ordered Zr0.5Ti0.5N [No. 166]
functional: DFT (r2SCAN)
bulk modulus: 270 GPa

RbScCl3 [No. 194]
functional: r2SCAN+rVV10
bulk modulus: 24 GPa

Ba2CuO2Cl [No. 166]
functional: r2SCAN+rVV10
bulk modulus: 50 GPa

CaAs2P [P-1]
functional: DFT (r2SCAN)
bulk modulus: 46 GPa

CaYPt4Si4 [No. 99]
functional: DFT (r2SCAN)
bulk modulus: 152 GPa

β-Rb2C2O4
functional: r2SCAN+rVV10
bulk modulus: 37 GPa

Ba2CaMoO6 [No. 225]
functional: r2SCAN+rVV10
bulk modulus: 128 GPa

Ga2Si2O7 [No. 14]
functional: r2SCAN+rVV10
bulk modulus: 132 GPa

Sc35CuSb18P18 [No. 156]
functional: DFT (r2SCAN)
bulk modulus: 82 GPa

Sc2In2N [No. 166]
functional: r2SCAN+rVV10
bulk modulus: 94 GPa

Mg3In2Se6 [No. 166]
functional: r2SCAN+rVV10
bulk modulus: 40 GPa

Chevrel phase LiMo6Se8 [No. 148]
functional: DFT (r2SCAN)
bulk modulus: 42 GPa

ReMnIr6 [No. 187]
functional: DFT (r2SCAN)
bulk modulus: 340 GPa

Fe3Rh [P4/mmm]
functional: DFT (r2SCAN)
bulk modulus: 202 GPa

La2MoO6 [No. 142]
functional: DFT (r2SCAN)
bulk modulus: 104 GPa

La5Sb3 [No. 193]
functional: r2SCAN+rVV10
bulk modulus: 56 GPa

CoNiSi4 [No. 123]
functional: DFT (LDA)
bulk modulus: 192 GPa

ZrIrZn [No. 63]
functional: DFT (r2SCAN)
bulk modulus: 172 GPa

Ca4AlTi3Si4O19F [No. 2]
functional: DFT (r2SCAN)
bulk modulus: 137 GPa

MoSi2-type FeAl2 [No. 139]
functional: DFT (r2SCAN)
bulk modulus: 126 GPa

CaMgO2 [No. 59]
functional: r2SCAN+rVV10
bulk modulus: 138 GPa

SrAcIn2 [Fm-3m]
functional: DFT (r2SCAN)
bulk modulus: 38 GPa

ordered K0.5Li0.5Te [No. 5]
functional: r2SCAN+rVV10
bulk modulus: 20 GPa

Y3Te2 [R-3m]
functional: DFT (r2SCAN)
bulk modulus: 56 GPa